Simulation summary

GaAlO3 (Pna21) | DFT (r2SCAN) | minimum principal piezoelectric strain coefficient for a field along the polar axis: -1.2 pC/N | max. thickness-shear k²: 2.3 % | highest e31,f of a substrate-clamped film: 0.45 C/m2 | max. harvester FoM e31,f²/ε: 1.7 GPa